Calculated properties

Rh₆LaGe₃As (P6̄m2), Pb_Ge defect, 1 in 9; rVV10 (remark: doubtful: it includes the strain energy of another functional's geometry); ΔE_sub: 1.63 eV
alpha-vanadium(V) oxide (Pmmn), As_O defect (1-fold site), 1 in 20; r²SCAN+rVV10; ΔE_sub: 2.29 eV
CdNa₄As₂ (R3̄m), Sn_As defect, 1 in 14; PET-OMat-S (machine-learned potential); ΔE_sub: 1.42 eV
GaRu₄Ti₅ (P4/mmm), Sn_Ga defect, 1 in 4; r²SCAN-L (remark: doubtful: it includes the strain energy of another functional's geometry); ΔE_sub: 1.22 eV
A15 V3Sn (Pm-3n), Mo substituting for V, 1 in 24; MACE-MPA-0 (machine-learned potential); ΔE_sub: -0.07 eV
VSi₂ (vanadium disilicide) (P3₂12), Zn_Si defect, 1 in 18; LDA (remark: doubtful: it includes the strain energy of another functional's geometry); ΔE_sub: 1.10 eV
Zn₈NbTi₃ (P3m1), Ni_Zn defect (site 1 of 4), 1 in 24; r2SCAN; ΔE_sub: -0.05 eV
In7Sn5 (Pmm2), Zn substituting for Sn (next to 6 In and 6 Sn), 1 in 15; PET-OMat-S (machine-learned potential); ΔE_sub: 0.29 eV
Nb4FeP (P4/mcc), Zr substituting for Nb, 1 in 16; HSE06; ΔE_sub: 0.05 eV
Ga₇P₆As (Cm), Sb_P defect (site 1 of 6), 1 in 12; HSE06 (remark: doubtful: it includes the strain energy of another functional's geometry); ΔE_sub: 0.95 eV
ZnHg₂Te₃ (P3m1), In_Hg defect (site 1 of 2), 1 in 8; OFR2 (remark: doubtful: it includes the strain energy of another functional's geometry); ΔE_sub: 0.06 eV
Pt₂IrLa₃ (C2/m), Ag_Pt defect (site 2 of 2), 1 in 12; rev-vdW-DF2 (remark: doubtful: it includes the strain energy of another functional's geometry); ΔE_sub: 1.94 eV
Ta₄Zr₃C₇ (C2/m), Hf_Zr defect (site 1 of 2), 1 in 9; r²SCAN+SOC (remark: doubtful: it includes the strain energy of another functional's geometry); ΔE_sub: -0.11 eV
InSbS (C2/m), Se substituting for S, 1 in 12; r²SCAN+D3(BJ)-ATM; ΔE_sub: 0.17 eV
InIr₄Sr₂Sb₃ (C222), Sn_Sb defect (4-fold site), 1 in 9; PBEsol; ΔE_sub: 0.10 eV
InTe (indium monotelluride) (Fm3̄m), W_In defect, 1 in 16; optB86b-vdW (remark: doubtful: it includes the strain energy of another functional's geometry); ΔE_sub: 2.02 eV
TaHf₄Se₁₀ (P3̄m1), As_Se defect (site 1 of 5), 1 in 40; r2SCAN (remark: doubtful: it includes the strain energy of another functional's geometry); ΔE_sub: 2.22 eV
α-osmium tetraphosphide, Ru_Os defect, 1 in 6; optB86b-vdW (remark: doubtful: it includes the strain energy of another functional's geometry); ΔE_sub: -0.35 eV
SrCa7 (Fm-3m), K substituting for Sr, 1 in 4; r²SCAN-L (remark: doubtful: it includes the strain energy of another functional's geometry); ΔE_sub: 0.61 eV
MgZrSb2 (P-3m1), Ag substituting for Mg, 1 in 9; vdW-DF-cx (remark: doubtful: it includes the strain energy of another functional's geometry); ΔE_sub: 0.98 eV
β-gallium selenide (P6₃/mmc), Rh_Se defect, 1 in 16; rMS-RPBEl (remark: doubtful: it includes the strain energy of another functional's geometry); ΔE_sub: 3.15 eV
WTiZr₃Si₃ (P6̄c2), Sc_Ti defect, 1 in 4; PBEsol; ΔE_sub: 0.42 eV
WPO₅ (C2/c), N_O defect (site 1 of 3), 1 in 20; r²SCAN+D3(BJ)-ATM; ΔE_sub: 2.39 eV
Al₃PdCa₂ (P6₃/mmc), Sr_Ca defect, 1 in 12; PET-OMAD-S (machine-learned potential); ΔE_sub: 0.42 eV